Relaxed structures from a DFT study of the reaction O-H* + Zr(NMe2)4 → O-Zr(NMe2)3* + HNMe2 (first ligand exchange) on hydroxylated monoclinic ZrO2(-111), with 2.3 terminal OH, 2.3 bridging OH and 2.3 H2O per nm²

They can include metastable forms and reference structures, such as a clean host or a free molecule. Learned potentials proposed many of the starting structures, and made any amorphous part.

A slab (C6H41N3O84Zr37), relaxed in r2SCAN+rVV10 with the first 54 atoms held:
171
Lattice="11.9703 0 0 -4.9808 11.1149 0 0 0 32.5" pbc="T T F"
H 5.86 0.413 6.001
H 0.212 4.119 6
H 6.529 7.819 6
H 2.756 1.686 6.136
H 9.077 5.382 6.142
H 3.428 9.094 6.138
O 3.111 2.58 6.241
H 2.304 3.185 6.204
O -2.541 6.278 6.242
H 8.622 6.88 6.203
O 3.781 9.988 6.242
H 2.974 10.592 6.203
O 6.649 0.411 6.551
O 0.999 4.117 6.552
O 7.317 7.815 6.551
H 7.423 2.475 6.791
H 1.771 6.178 6.793
H -3.879 9.885 6.791
O 7.936 3.178 7.227
O 2.284 6.882 7.227
O -3.366 10.587 7.227
O 10.723 0.509 7.805
O 5.073 4.215 7.805
O -0.578 7.92 7.805
O 4.259 0.51 7.94
O -1.391 4.214 7.941
O 4.928 7.92 7.941
Zr 9.599 2.321 8.351
Zr 3.822 2.596 8.441
Zr 3.948 6.026 8.35
Zr -1.828 6.301 8.441
Zr -1.702 9.731 8.35
Zr 4.492 10.006 8.441
O 8.315 0.715 8.514
O 2.665 4.42 8.515
O -2.986 8.125 8.513
Zr 6.312 0.16 8.612
O 1.773 2 8.566
Zr 0.662 3.865 8.612
O 8.094 5.705 8.568
Zr 6.982 7.569 8.612
O 2.442 9.41 8.565
Zr 0.514 0.441 8.912
Zr 6.833 4.146 8.912
Zr 1.183 7.851 8.912
O 5.869 2.146 9.228
O 0.219 5.851 9.228
O 6.539 9.556 9.228
O -0.573 2.288 9.497
O 5.747 5.994 9.497
O 0.096 9.698 9.497
O 8.567 3.174 9.825
O 2.917 6.88 9.825
O -2.733 10.584 9.825
O 3.766 2.888 10.489
O -1.876 6.606 10.497
O 4.444 10.297 10.486
O 6.678 0.189 10.884
O 1.025 3.911 10.88
O 7.34 7.617 10.88
O 0.218 0.332 11.047
O 6.539 4.045 11.048
O 0.892 7.738 11.049
Zr 5.514 2.036 11.379
Zr -0.131 5.757 11.405
Zr 6.194 9.444 11.395
O -1.405 4.171 11.638
O 4.255 0.449 11.656
Zr -0.261 2.342 11.651
Zr 6.065 6.063 11.7
O 4.914 7.863 11.658
Zr 0.408 9.739 11.665
Zr 8.585 3.601 11.834
O -1.567 9.144 11.834
Zr -2.711 10.963 11.84
O 9.731 1.739 11.861
O 4.088 5.429 11.851
Zr 2.95 7.243 11.864
Zr 8.479 0.137 12.054
Zr 2.813 3.855 12.072
Zr -2.84 7.553 12.092
O 1.793 1.862 12.439
O 8.095 5.592 12.442
O 2.462 9.237 12.465
O 7.305 2.019 12.601
O 1.667 5.706 12.632
O -3.99 9.406 12.614
O 4.574 2.98 12.961
O -1.081 6.718 12.992
O 5.221 10.365 12.977
O -0.245 2.736 13.659
O 6.053 6.431 13.725
O 0.41 10.048 13.702
O 8.868 3.646 13.972
O -2.363 11.02 13.988
O 3.288 7.277 14.108
O 8.104 0.067 14.185
O 2.49 3.742 14.234
O -3.196 7.471 14.26
Zr 1.488 1.752 14.57
Zr 2.175 9.139 14.597
O 0.205 0.23 14.694
Zr 7.662 2.04 14.737
Zr 7.742 5.514 14.658
O 5.682 1.404 14.924
O 0.027 5.154 14.895
Zr 2.024 5.695 14.923
Zr -3.599 9.475 14.858
Zr 4.515 3.205 14.993
O 6.551 3.832 15.04
Zr -1.118 7.004 15.037
O 0.938 7.556 15.043
Zr 5.186 10.79 14.998
Zr -1.3 3.615 15.104
O 6.393 8.95 15.142
Zr -0.609 10.934 15.177
Zr 5.087 7.411 15.326
O 9.634 1.737 15.521
O -1.555 9.037 15.516
O 3.941 9.243 15.64
O 3.257 1.654 15.693
O 4.119 5.258 15.705
O -2.382 5.392 15.686
O 6.674 6.271 16.238
O 0.332 2.705 16.254
O 1.092 10.123 16.266
H 0.842 3.426 16.68
H 1.631 10.783 16.723
O -3.625 10.138 16.838
O 1.606 5.236 16.933
O 7.316 1.725 17
O 10.987 0.034 17.138
H 11.202 0.98 17.1
H 6.478 2.249 17.222
O 5.125 3.064 17.18
H 6.917 10.705 17.187
H 0.313 6.151 17.275
O -0.536 6.704 17.278
H 2.584 7.36 17.361
H -2.998 9.747 17.45
H 8.024 1.979 17.601
Zr 5.36 5.189 17.569
H 2.33 5.251 17.589
N 4.693 7.33 17.626
H 4.443 2.596 17.674
H -1.213 6.143 17.677
H 3.28 8.865 17.948
H 8.366 6.27 17.972
C 3.354 7.775 18.014
H 6.689 7.936 18.013
H 2.763 3.075 18.237
H 5.476 9.214 18.2
C 5.676 8.15 18.355
H 9.126 4.797 18.611
N 7.021 4.911 18.818
C 8.32 5.539 18.78
N 3.827 4.737 19.017
H 3.102 7.474 19.036
C 3.006 3.556 19.191
H 5.632 7.963 19.437
H 7.75 3.141 19.739
H 2.036 3.8 19.652
H 8.553 6.042 19.732
H 3.479 2.804 19.851
H 6.004 3.425 19.907
C 6.977 3.92 19.874
H 4.573 6.295 20.23
C 3.893 5.442 20.286
H 2.91 5.814 20.614
H 7.161 4.365 20.864
H 4.267 4.784 21.087

A slab (C6H41N3O84Zr37), relaxed in r2SCAN+rVV10 with the first 54 atoms held:
171
Lattice="11.9703 0 0 -4.9808 11.1149 0 0 0 32.5" pbc="T T F"
H 5.86 0.413 6.001
H 0.212 4.119 6
H 6.529 7.819 6
H 2.756 1.686 6.136
H 9.077 5.382 6.142
H 3.428 9.094 6.138
O 3.111 2.58 6.241
H 2.304 3.185 6.204
O -2.541 6.278 6.242
H 8.622 6.88 6.203
O 3.781 9.988 6.242
H 2.974 10.592 6.203
O 6.649 0.411 6.551
O 0.999 4.117 6.552
O 7.317 7.815 6.551
H 7.423 2.475 6.791
H 1.771 6.178 6.793
H -3.879 9.885 6.791
O 7.936 3.178 7.227
O 2.284 6.882 7.227
O -3.366 10.587 7.227
O 10.723 0.509 7.805
O 5.073 4.215 7.805
O -0.578 7.92 7.805
O 4.259 0.51 7.94
O -1.391 4.214 7.941
O 4.928 7.92 7.941
Zr 9.599 2.321 8.351
Zr 3.822 2.596 8.441
Zr 3.948 6.026 8.35
Zr -1.828 6.301 8.441
Zr -1.702 9.731 8.35
Zr 4.492 10.006 8.441
O 8.315 0.715 8.514
O 2.665 4.42 8.515
O -2.986 8.125 8.513
Zr 6.312 0.16 8.612
O 1.773 2 8.566
Zr 0.662 3.865 8.612
O 8.094 5.705 8.568
Zr 6.982 7.569 8.612
O 2.442 9.41 8.565
Zr 0.514 0.441 8.912
Zr 6.833 4.146 8.912
Zr 1.183 7.851 8.912
O 5.869 2.146 9.228
O 0.219 5.851 9.228
O 6.539 9.556 9.228
O -0.573 2.288 9.497
O 5.747 5.994 9.497
O 0.096 9.698 9.497
O 8.567 3.174 9.825
O 2.917 6.88 9.825
O -2.733 10.584 9.825
O 3.764 2.882 10.49
O -1.877 6.607 10.494
O 4.443 10.294 10.486
O 6.676 0.19 10.883
O 1.027 3.907 10.881
O 7.34 7.617 10.88
O 0.218 0.334 11.047
O 6.54 4.044 11.049
O 0.892 7.737 11.047
Zr 5.514 2.035 11.378
Zr -0.13 5.757 11.401
Zr 6.193 9.444 11.396
O -1.404 4.17 11.635
O 4.254 0.45 11.664
Zr -0.262 2.345 11.656
Zr 6.066 6.059 11.702
O 4.917 7.86 11.666
Zr 0.407 9.739 11.661
Zr 8.588 3.601 11.836
O 4.087 5.425 11.844
O -1.569 9.146 11.835
Zr -2.714 10.966 11.843
O 9.73 1.739 11.858
Zr 2.952 7.239 11.862
Zr 8.479 0.14 12.051
Zr 2.813 3.852 12.075
Zr -2.842 7.555 12.086
O 8.101 5.592 12.438
O 1.784 1.86 12.454
O 2.465 9.236 12.456
O 7.305 2.018 12.603
O 1.668 5.704 12.628
O -3.994 9.412 12.614
O 4.58 2.981 12.962
O -1.081 6.716 12.98
O 5.222 10.375 12.973
O -0.261 2.736 13.669
O 6.052 6.397 13.729
O 0.412 10.05 13.696
O 8.864 3.646 13.978
O -2.383 11.009 13.997
O 3.303 7.274 14.103
O 8.097 0.059 14.183
O 2.493 3.746 14.235
O -3.19 7.471 14.256
Zr 1.473 1.761 14.592
Zr 2.185 9.137 14.582
Zr 7.666 2.038 14.74
Zr 7.754 5.503 14.655
O 0.19 0.234 14.781
O 5.684 1.392 14.924
O 0.03 5.172 14.917
Zr 2.029 5.702 14.915
Zr -3.607 9.47 14.869
Zr 4.514 3.196 14.992
Zr -1.131 6.991 15.022
O 0.944 7.568 14.982
Zr 5.177 10.796 14.995
Zr -1.289 3.608 15.141
O 6.556 3.827 15.091
O 6.388 8.921 15.078
Zr -0.615 10.93 15.162
Zr 5.099 7.396 15.329
O 9.631 1.727 15.509
O -1.557 9.039 15.542
O 3.256 1.647 15.686
O 4.132 5.249 15.707
O -2.366 5.391 15.671
O 3.936 9.234 15.654
O 0.391 2.768 16.232
O 6.704 6.275 16.237
O 1.065 10.081 16.288
H 0.885 3.498 16.658
H 1.606 10.75 16.731
O 1.629 5.326 16.939
O -3.683 10.09 16.862
O 7.321 1.682 17.001
H 6.484 2.199 17.225
O 5.107 3.023 17.177
H 6.834 10.616 17.2
O 5.841 10.834 17.189
H 0.329 6.302 17.281
O -0.447 6.945 17.255
H 2.698 7.415 17.419
H -0.047 7.819 17.361
Zr 5.42 5.13 17.536
H -3.052 9.716 17.481
H 8.032 1.959 17.591
H 2.36 5.317 17.584
N 4.794 7.318 17.638
H 4.41 2.574 17.666
H 5.43 10.102 17.662
H 6.696 8.287 17.807
H 8.453 6.13 17.96
C 3.482 7.778 18.087
H 3.421 8.874 18.072
H 2.755 3.163 18.235
C 5.867 7.955 18.434
H 9.192 4.63 18.527
C 8.392 5.364 18.732
N 7.083 4.75 18.753
N 3.909 4.76 19.029
H 5.469 8.811 18.995
H 3.232 7.431 19.093
C 3.044 3.608 19.194
H 6.298 7.289 19.194
H 7.805 2.961 19.645
H 2.098 3.88 19.687
H 8.634 5.822 19.705
H 3.502 2.82 19.821
H 6.054 3.235 19.794
C 7.026 3.734 19.782
C 4.033 5.423 20.314
H 4.728 6.263 20.267
H 3.069 5.806 20.685
H 7.198 4.156 20.785
H 4.415 4.733 21.084

A slab (C6H41N3O84Zr37), relaxed in r2SCAN+rVV10 with the first 54 atoms held:
171
Lattice="11.9703 0 0 -4.9808 11.1149 0 0 0 32.5" pbc="T T F"
H 5.86 0.413 6.001
H 0.212 4.119 6
H 6.529 7.819 6
H 2.756 1.686 6.136
H 9.077 5.382 6.142
H 3.428 9.094 6.138
O 3.111 2.58 6.241
H 2.304 3.185 6.204
O -2.541 6.278 6.242
H 8.622 6.88 6.203
O 3.781 9.988 6.242
H 2.974 10.592 6.203
O 6.649 0.411 6.551
O 0.999 4.117 6.552
O 7.317 7.815 6.551
H 7.423 2.475 6.791
H 1.771 6.178 6.792
H -3.879 9.885 6.791
O 7.936 3.178 7.227
O 2.284 6.882 7.227
O -3.366 10.587 7.227
O 10.723 0.509 7.805
O 5.073 4.215 7.805
O -0.578 7.92 7.805
O 4.259 0.51 7.94
O -1.391 4.214 7.941
O 4.928 7.92 7.941
Zr 9.599 2.321 8.351
Zr 3.822 2.596 8.441
Zr 3.948 6.026 8.35
Zr -1.828 6.301 8.441
Zr -1.702 9.731 8.35
Zr 4.492 10.006 8.441
O 8.315 0.715 8.514
O 2.665 4.42 8.515
O -2.986 8.125 8.513
Zr 6.312 0.16 8.612
O 1.773 2 8.566
Zr 0.662 3.864 8.612
O 8.094 5.704 8.568
Zr 6.982 7.569 8.612
O 2.442 9.41 8.565
Zr 0.514 0.441 8.912
Zr 6.834 4.146 8.912
Zr 1.183 7.85 8.912
O 5.869 2.146 9.228
O 0.219 5.851 9.228
O 6.539 9.556 9.228
O -0.573 2.288 9.497
O 5.747 5.994 9.497
O 0.096 9.698 9.497
O 8.567 3.174 9.825
O 2.917 6.88 9.825
O -2.733 10.584 9.825
O 3.772 2.904 10.493
O -1.87 6.604 10.493
O 4.443 10.309 10.484
O 6.674 0.198 10.871
O 1.027 3.92 10.888
O 7.348 7.604 10.879
O 6.539 4.039 11.047
O 0.22 0.347 11.053
O 0.892 7.735 11.052
Zr 5.514 2.045 11.392
Zr -0.133 5.748 11.406
Zr 6.19 9.454 11.392
O 4.248 0.461 11.64
O -1.407 4.155 11.626
Zr 6.059 6.05 11.649
O 4.913 7.867 11.64
Zr -0.26 2.365 11.707
Zr 0.415 9.753 11.654
O 4.075 5.446 11.839
Zr 2.936 7.261 11.848
Zr -2.716 10.983 11.837
O 9.748 1.732 11.876
Zr 8.6 3.553 11.85
O -1.557 9.141 11.856
Zr 8.469 0.141 12.061
Zr 2.814 3.859 12.083
Zr -2.819 7.556 12.068
O 1.785 1.881 12.434
O 8.11 5.559 12.433
O 2.46 9.264 12.439
O 7.312 1.995 12.599
O -3.987 9.418 12.586
O 1.648 5.699 12.668
O 4.564 3.011 12.979
O -1.078 6.634 13.006
O 5.223 10.388 12.967
O 6.063 6.406 13.674
O 0.432 10.127 13.669
O -0.206 2.814 13.753
O 8.925 3.592 14.02
O 3.27 7.321 14.009
O -2.385 11.051 13.975
O 8.111 0.031 14.212
O -3.191 7.492 14.202
O 2.477 3.773 14.264
Zr 7.829 5.463 14.546
Zr 1.503 1.766 14.583
Zr 2.163 9.17 14.588
O 0.229 0.174 14.832
Zr 7.681 2.016 14.82
O 0.89 7.593 14.837
Zr -3.641 9.459 14.814
O 5.67 1.483 14.9
O 6.585 3.897 14.927
Zr 2.059 5.75 14.885
O 6.332 8.874 14.933
Zr 4.538 3.298 15.019
Zr 5.177 10.707 15.006
Zr -1.141 7.111 15.054
Zr -0.597 11.019 15.134
Zr 5.062 7.3 15.155
Zr -1.311 3.56 15.345
O 9.707 1.646 15.527
O -2.35 5.447 15.525
O -1.593 9.144 15.498
O 0.133 5.185 15.552
O 4.077 5.381 15.554
O 3.285 1.693 15.688
O 3.932 9.103 15.685
O 1.067 10.164 16.241
O 0.456 2.522 16.263
O 6.75 6.447 16.254
H 7.256 7.184 16.647
H 1.585 10.886 16.652
O 7.302 1.61 16.873
O -3.966 9.126 16.884
O 1.999 6.126 17.048
H 0.847 2.855 17.098
H 6.121 2.607 17.214
O 5.348 3.263 17.21
O -0.845 7.126 17.193
H 6.721 10.077 17.229
O 5.926 10.697 17.194
H 11.28 0.472 17.271
H 5.758 4.136 17.293
H 8.078 1.588 17.441
H 3.05 3.922 17.411
H -3.166 9.115 17.419
H 2.846 5.972 17.476
H -0.618 8.001 17.524
N -1.569 3.875 17.696
H 9.099 5.562 17.716
H 8.265 4.01 17.774
Zr 0.174 5.362 17.899
H 9.685 1.921 18.146
C 9.159 4.555 18.118
H -0.553 2.138 18.365
H 2.989 2.464 18.38
C 2.799 3.546 18.399
C 10.456 2.631 18.469
N 1.431 3.864 18.738
H 3.515 3.978 19.116
H 9.104 4.603 19.213
H -2.039 7.026 19.406
H 10.294 2.818 19.537
N -0.112 6.247 19.753
H 1.109 2.161 19.969
C 1.13 3.259 20.028
C -1.233 7.082 20.137
H -0.937 8.14 20.238
H 0.171 3.601 20.415
H 1.822 5.795 20.452
H 1.901 3.52 20.768
C 0.932 6.344 20.758
H 1.222 7.392 20.921
H -1.639 6.775 21.112
H 0.602 5.947 21.73

A slab (C6H41N3O84Zr37), relaxed in r2SCAN+rVV10 with the first 54 atoms held:
171
Lattice="11.9703 0 0 -4.9808 11.1149 0 0 0 32.5" pbc="T T F"
H 5.86 0.413 6.001
H 0.212 4.119 6
H 6.529 7.819 6
H 2.756 1.686 6.136
H 9.077 5.382 6.142
H 3.428 9.094 6.138
O 3.111 2.58 6.241
H 2.304 3.185 6.204
O -2.541 6.278 6.242
H 8.622 6.88 6.203
O 3.781 9.988 6.242
H 2.974 10.592 6.203
O 6.649 0.411 6.551
O 0.999 4.117 6.552
O 7.317 7.815 6.551
H 7.423 2.475 6.791
H 1.771 6.178 6.792
H -3.879 9.885 6.791
O 7.936 3.178 7.227
O 2.284 6.882 7.227
O -3.366 10.587 7.227
O 10.723 0.509 7.805
O 5.073 4.215 7.805
O -0.578 7.92 7.805
O 4.259 0.51 7.94
O -1.391 4.214 7.941
O 4.928 7.92 7.941
Zr 9.599 2.321 8.351
Zr 3.822 2.596 8.441
Zr 3.948 6.026 8.35
Zr -1.828 6.301 8.441
Zr -1.702 9.731 8.35
Zr 4.492 10.006 8.441
O 8.315 0.715 8.514
O 2.665 4.42 8.515
O -2.986 8.125 8.513
Zr 6.312 0.16 8.612
O 1.773 2 8.566
Zr 0.662 3.864 8.612
O 8.094 5.704 8.568
Zr 6.982 7.569 8.612
O 2.442 9.41 8.565
Zr 0.514 0.441 8.912
Zr 6.834 4.146 8.912
Zr 1.183 7.85 8.912
O 5.869 2.146 9.228
O 0.219 5.851 9.228
O 6.539 9.556 9.228
O -0.573 2.288 9.497
O 5.747 5.994 9.497
O 0.096 9.698 9.497
O 8.567 3.174 9.825
O 2.917 6.88 9.825
O -2.733 10.584 9.825
O 3.767 2.898 10.491
O -1.868 6.601 10.5
O 4.447 10.319 10.477
O 6.67 0.208 10.866
O 1.03 3.929 10.896
O 7.353 7.598 10.887
O 0.216 0.344 11.05
O 6.543 4.048 11.054
O 0.887 7.73 11.053
Zr 5.517 2.046 11.381
Zr -0.128 5.753 11.41
Zr 6.192 9.449 11.387
O 4.246 0.456 11.644
O -1.404 4.159 11.617
O 4.914 7.866 11.609
Zr 0.409 9.755 11.646
Zr -0.26 2.366 11.696
Zr 6.048 6.058 11.702
O 4.07 5.442 11.839
Zr 2.945 7.27 11.836
Zr -2.718 10.973 11.839
O 9.756 1.743 11.895
Zr 8.598 3.57 11.852
O -1.562 9.133 11.856
Zr 8.471 0.151 12.045
Zr 2.815 3.854 12.091
Zr -2.829 7.549 12.072
O 1.772 1.868 12.43
O 2.455 9.282 12.404
O 8.108 5.566 12.46
O 7.317 2.01 12.592
O -3.996 9.409 12.591
O 1.662 5.703 12.698
O 4.56 2.994 12.962
O -1.072 6.628 13.02
O 5.216 10.376 12.953
O 6.063 6.423 13.726
O 0.422 10.096 13.666
O -0.2 2.856 13.755
O 3.319 7.376 13.944
O 8.938 3.62 14.031
O -2.387 11.035 13.978
O 8.112 0.045 14.18
O -3.189 7.492 14.216
O 2.444 3.723 14.259
Zr 2.177 9.173 14.544
Zr 1.517 1.753 14.574
Zr 7.811 5.485 14.572
O 0.215 0.174 14.775
Zr 7.679 2.022 14.807
O 0.9 7.57 14.778
Zr -3.689 9.445 14.823
O 5.679 1.44 14.869
O 6.607 3.878 14.943
Zr 2.117 5.769 14.868
Zr 4.537 3.254 14.991
Zr -1.12 7.161 15.042
O 6.294 8.86 14.995
Zr 5.174 10.708 14.983
Zr -0.598 11 15.132
Zr -1.3 3.526 15.328
O 4.154 5.253 15.309
Zr 4.939 7.285 15.292
O 9.704 1.676 15.52
O -2.252 5.464 15.536
O -1.608 9.134 15.511
O 3.279 1.658 15.704
O 3.913 9.195 15.681
O 0.325 5.141 15.814
O 1.064 10.116 16.24
O 0.408 2.409 16.302
O 6.731 6.428 16.297
O 2.961 6.87 16.581
H 1.585 10.848 16.632
H 7.214 7.18 16.687
O 7.287 1.546 16.851
O -3.958 9.168 16.905
H 0.876 2.926 16.981
H 2.538 7.654 16.95
H 11.392 0.576 17.122
H 6.09 2.573 17.209
O 5.325 3.232 17.205
O -0.645 7.216 17.173
H 6.732 10.166 17.228
O 5.975 10.823 17.166
H 5.74 4.102 17.281
H 8.064 1.506 17.416
H 3.049 4.642 17.397
H -3.144 9.187 17.418
H -0.471 8.097 17.514
H 8.122 3.834 17.595
N 10.25 3.824 17.748
H 8.857 5.431 17.661
H 3.032 2.979 18.031
C 8.935 4.417 18.049
Zr -0.161 5.331 17.982
H 9.666 1.826 18.172
C 2.804 4.026 18.259
H -0.611 2.167 18.455
C 10.363 2.591 18.53
N 1.418 4.185 18.646
H 3.482 4.334 19.068
H 8.763 4.438 19.132
H -2.434 7.035 19.094
H 10.142 2.773 19.589
H 1.3 2.345 19.692
N -0.63 6.204 19.821
C 1.177 3.424 19.867
C -1.779 7.079 19.966
H -1.474 8.131 20.102
H 0.174 3.593 20.261
H 1.893 3.708 20.65
H -2.379 6.808 20.847
H 1.145 5.777 20.87
C 0.206 6.31 21.002
H 0.448 7.361 21.218
H -0.296 5.909 21.896
